DFT results

r²SCAN gives an O atom (bonded to 2 In, 1 Ga and 1 Zn at 1.85 to 2.46 Å) in a-InGaZnO4 cooled at a rate of 3 × 10¹² K/s (undefected host, quenched structure no. 8) (remark: such values missed their lab check; a learned potential made the glass) a quadrupole coupling C_Q of ¹⁷O of 4.49 MHz and a field-gradient asymmetry η of 0.63.